Compound, System, Functional, Remark, U_eff (q = -2) [eV], U_eff (q = -3) [eV]
a Si vacancy near the interface of Al2O3 on 4H-SiC(0001), "3.3 Å into the 4H-SiC from interface 1, the Si face, (0001), of 4H-SiC against Al2O3, at a site bonded to 4 C", HSE06, one site in one model; this method missed its lab check, 0.50, 0.54